First-principles data

- orthorhombic Y4Ga2O9 in No. 60: r2SCAN meta-GGA n(Y 4d) per atom summed over filled states 1.2, normalized first moment of the occupied Y 4d projected density of states about the VBM -2.24 eV, n(Ga 4s) per atom summed over filled states 0.5, normalized first moment of the occupied Ga 4s projected density of states about the VBM -5.43 eV, n(Ga 4p) per atom summed over filled states 0.7, normalized first moment of the occupied Ga 4p projected density of states about the VBM -3.31 eV
- tetragonal MgIn3 in No. 123: r2SCAN meta-GGA n(In 5s) per atom summed over filled states 1.4, mean energy of the filled indium 5s states measured from the Fermi level -4.77 eV, n(In 5p) per atom summed over filled states 2.0, mean energy of the filled indium 5p states measured from the Fermi level -3.35 eV
- orthorhombic Ti3MoAl in No. 63: r2SCAN meta-GGA absorption cross section per particle volume (C_abs/V) for a small sphere immersed in water, 400 to 700 nm 12 μm²/μm³, absorption cross section per particle volume (C_abs/V) for a small sphere immersed in water, 700 to 1350 nm 3.5 μm²/μm³
- Hf6MnGe2 in P-62m: r2SCAN meta-GGA mean Hf Bader volume 17.2 Å³, mean Mn Bader volume 21.2 Å³, mean Ge Bader volume 24.9 Å³
- C20H18CdN2O10 in P-1: r²SCAN+rVV10 electric field gradient (EFG) V_zz at nitrogen nuclei 2.01 ×10²¹ V/m², quadrupole asymmetry parameter for nitrogen 0.45, magnitude of e²qQ/h at the N site 0.993 MHz, highest N NQR frequency 0.858 MHz, electric field gradient (EFG) V_zz at cadmium nuclei -6.93 ×10²¹ V/m², quadrupole asymmetry parameter for cadmium 0.30
- rhombohedral Mg2SbSe in No. 166: r2SCAN meta-GGA electric field gradient (EFG) V_zz at magnesium nuclei -0.55 ×10²¹ V/m², quadrupole asymmetry parameter for magnesium 0.00, magnitude of e²qQ/h at the Mg site 2.63 MHz, highest Mg NQR frequency 0.790 MHz, electric field gradient (EFG) V_zz at antimony nuclei -25.8 ×10²¹ V/m², quadrupole asymmetry parameter for antimony 0.00
- rhombohedral Sr4ZnRe2O12 in No. 166: r2SCAN meta-GGA splitting of the top two valence bands 0.00 eV
- NaYCoWO6 in P21: r²SCAN+U energy offset ΔE to the next same-spin valence band 0.00 eV
- tetragonal Sr3Ta5O15 in No. 127: HSE06 hybrid DFT calculated bandgap energy 0.00 eV
- tetragonal RbIn4Br5 in No. 87: r²SCAN+rVV10 density of states effective mass for electrons 1.1 m0, effective conduction band density of states (300 K) 3e+19 cm^-3, energy difference between the first and second conduction bands 0.42 eV, hole effective mass m_h* 0.52 m0, m_h* (DOS) 1.4 m0, effective density of states at the valence band edge at 300 K 4.1e+19 cm^-3
- hexagonal V12As7 in No. 174: r2SCAN meta-GGA ω_p 1.60 eV, √⟨v_F²⟩ 1.71 ×10⁵ m/s, ρ_0 × λ 37.7 ×10⁻¹⁶ Ω m², min. plasma freq. 1.00 eV, largest principal value of ω_p 2.38 eV, ρ × λ (best axis) 19.0 ×10⁻¹⁶ Ω m²
- orthorhombic Ca2RuIrGe2 in No. 72: r2SCAN meta-GGA nearest-neighbour Ru–Ge distance 2.47 Å, nearest-neighbour Ir–Ge distance 2.52 Å, nearest-neighbour Ca–Ir distance 3.01 Å
- Li3La2CeS6 in C2/m: r2SCAN meta-GGA spin splitting between the valence band edges 1.86 eV, spin splitting between the conduction band edges 0.06 eV
- CaMg30VO32 in P4/mmm: r²SCAN+U ⟨q_Bader⟩(Ca) 1.47 e, ⟨q_Bader⟩(Mg) 1.74 e, ⟨q_Bader⟩(V) 1.44 e, ⟨q_Bader⟩(O) -1.73 e
- orthorhombic La6In5Ge in No. 65: r2SCAN meta-GGA Fermi-level density of states 0.72 per eV per atom
- monoclinic Ba3Pd3Zn in No. 12: r2SCAN meta-GGA nearest-neighbour Pd–Zn distance 2.62 Å, minimum Pd–Pd interatomic distance 2.86 Å, nearest-neighbour Ba–Pd distance 3.19 Å
- Sr2LaPaS6 in R3: r²SCAN+rVV10 calculated minimum vertical gap between the valence and conduction bands 2.37 eV, calculated E_g (with SOC) 2.17 eV
- rhombohedral MgZn3Sb3 in No. 148: r2SCAN meta-GGA stiffness coefficient c15 -4.4 GPa
- NOCl in P21/c: r²SCAN+rVV10 hole effective mass at 17° from the normal to the ab plane 1.8 m0, hole effective mass along the b axis 5.2 m0, hole effective mass at 17° from the a axis 6.3 m0
- Rb2CrSnF6 in C2/m: r²SCAN+U nearest-neighbour Cr–F distance 2.00 Å, nearest-neighbour Sn–F distance 2.32 Å, nearest-neighbour Rb–F distance 2.88 Å
- orthorhombic Na4P2Se6 in No. 64: r²SCAN+rVV10 shifted to the HSE06 gap n_a(589 nm) 2.45, refractive index along the b axis at 589 nm 2.33, refractive index n_c at 589 nm 2.50
- orthorhombic TlZnMoF6 in No. 74: r²SCAN+U c-axis hole effective mass 26 m0, hole effective mass along the b axis 39 m0, hole effective mass along [100] 48 m0
- monoclinic Ba2Pd6ZnGe in No. 12: r2SCAN meta-GGA absorption cross section per particle volume (C_abs/V) for a small sphere immersed in water, 400 to 700 nm 17 μm²/μm³, absorption cross section per particle volume (C_abs/V) for a small sphere immersed in water, 700 to 1350 nm 5.7 μm²/μm³
- monoclinic Zr2Ru3Ga2 in No. 12: r2SCAN meta-GGA V/N 16.4 A^3/atom